DFT results

We ran HISS on a near-interface O vacancy with 2 N substituted for 2 O beside it, for amorphous HfO2 on amorphous In3GaZn2O8 (0.1 Å deep in a-HfO2, measured from interface 1) (remark: one site in one model; a metastable level in HSE06; involves a charge at which two N have bonded as N2 or its anion; the defect moves or rebonds away from this site; an unsure charge correction; the same calculation in HSE06 missed its lab check) and found that its transition level above valence band of amorphous In3GaZn2O8 (+5/+4) is 2.16 eV.